compound & space group & case & functional & result \\
\hline
rhombohedral As1 Ga1 & No. 166 & point defect Ga_As⁰, 28-atom cell, As-rich & MACE-MPA-0 (machine-learned potential) & energy of formation 1.23 eV \\
cubic Cd1 F8 Sr3 & No. 221 & point defect Hg_Cd, 1 in 4 & DFT-PBE & a 5.777 Å; avg. dopant–NN distance (8 neighbors) 2.488 Å; atomic volume change ΔΩ/Ω0 0.592 % \\
YInSc3N5 & Cm & - & PET-MAD-S 1.6 (machine-learned potential) & G_Hill 125.0 GPa; E_Hill 303.4 GPa; highest zone-center phonon frequency of the computed cell 606.4 cm⁻¹; Y₂Sc₃N₅–In₂Sc₃N₅ mixing energy (C2/m endmembers as reference) -10.03 meV per atom; ν_VRH 0.213; isotropic aggregate VP 7.877 km/s \\
hexagonal ordered AlSe₀.₅S₀.₅ & No. 187 & point defect Al_Se⁰, 32-atom cell & DFT-HSE06 & calculated electronic gap between occupied and empty levels 0.111 eV; highest spin moment of any atom 0.060 μ_B \\